First-principles data

Task: estimate the DFT (PBEsol) result for ScZnSe2 [R-3m] (lattice parameters set to MgScSe2 values).
Answer: lowest zone-centre optic mode frequency (negative when imaginary) 80.56 cm⁻¹, basal-plane ρ_e-ph at room temperature 79.14 μΩ-cm, c-axis electron-phonon resistivity at room temperature 52.91 μΩ-cm, electron-phonon interaction constant lambda 0.466 and electron mean free path (EMFP) at room temperature 3.721 nm

Q: What does r2SCAN meta-GGA give for Rb2SrMgSb2 [P-4m2]?
A: The lowest zone-centre optic mode frequency (negative when imaginary) is 50.95 cm⁻¹, the average κ_L at room temperature is 0.746 W/(m·K), the κ_L (⊥ c, 300 K) is 0.804 W/(m·K), the c-axis lattice thermal conductivity at room temperature is 0.629 W/(m·K) and the orientation-averaged phonon thermal conductivity at room temperature for isotopically pure material is 0.748 W/(m·K).

Q: What does DFT (PBEsol) give for WTiTaSi6 [Fmm2]?
A: The lowest zone-centre optic mode frequency (negative when imaginary) is 111.6 cm⁻¹, the electron-phonon interaction constant lambda is 0.299 and the electron mean free path (EMFP) at room temperature is 9.595 nm.

Task: estimate the r2SCAN meta-GGA result for AuPd2RhMg4 [R-3m] (uniaxially strained by +1% along [0001]).
Answer: lowest zone-centre optic mode frequency (negative when imaginary) 79.03 cm⁻¹